Simulation summary

Task: estimate the DFT (r2SCAN) result for NaCN2H (monosodium cyanamide) (Pbcm, #57) (species: NH3).
Answer: energy cost of NH3 loss 0.50 eV per molecule and relative mass loss Δm/m0 for the first NH3 release step 8.9 %

Q: What does r²SCAN+rVV10 give for As7In24RuTe24 (Cm, #8)?
A: The magnetization M is 0.00 μB/atom.

Q: What does an optimally tuned hybrid (PBE-based) give for Ba5O6Sr (C2/m, #12)?
A: The tuned short-range exact-exchange mixing parameter is 24.2 % and the spread of the Wannier function used for tuning is 1.73 Å².

Q: What does DFT (r2SCAN) give for a (131) slab of Ba5O6Sc (C2/m, #12)?
A: The workfunction is 2.55 eV.

Q: What does DFT (r2SCAN) give for GaInMg3O6 (R3m, #160)?
A: The ρ is 4.55 g/cc, the formation energy with respect to competing phases is 52 meV/atom and the energy of cohesion is 4.97 eV atom⁻¹.

Task: estimate the DFT (r2SCAN) result for Ge2O6Zr (C2/c, #15).
Answer: bulk modulus K 86 GPa

Task: estimate the r²SCAN+rVV10 result for a (100) slab of tetragonal thallium indium telluride (I4/mcm, #140).
Answer: surface energy σ 0.31 J/m^2

Task: estimate the r²SCAN+rVV10 result for the (11-26) surface of Si2BAs (R3m).
Answer: surface energy σ 1.38 J/m^2

Q: What does r²SCAN+rVV10 give for a (211) slab of CsO6Os2 (Fd-3m, #227)?
A: The surface energy σ is 1.05 J/m^2.

Q: What does r²SCANh give for InGa28Al3O48 (P1)?
A: The computed VBM–CBM gap is 4.11 eV.

Q: What does DFT (r2SCAN) give for the silicon interstitial in CMoTa (C2/m, #12) (remark: with the framework broken)?
A: The binding energy (BE) of one additional Si atom is -3.55 eV.

Q: What does the study of a defect (r²SCAN, against HSE06's band edges) give for the cobalt interstitial in Mg2Si (dimagnesium silicide) (Fm-3m, #225)?
A: The E_f(defect) at EF = (EV + EC)/2 for the most favorable chemical potentials is 1.36 eV and the interstitial formation energy at mid-gap (elemental reference) is 1.01 eV.

Q: What does DFT (r2SCAN) give for a (301) slab of Ge2Ni4Y (P4_2/mnm, #136) (NM calculation)?
A: The workfunction is 3.99 eV.

Task: estimate the hybrid DFT (HSE06) result for AgCuGeHgS4 (I-4, #82).
Answer: computed VBM–CBM gap 1.07 eV

Q: What does hybrid DFT (HSE06) give for C2CaO6Rb2 (R-3m, #166)?
A: The computed VBM–CBM gap is 6.38 eV.

Q: What does r²SCAN+rVV10 give for CdHgMg2S4 (I-42m, #121)?
A: The magnetization M is 0.00 μB/atom.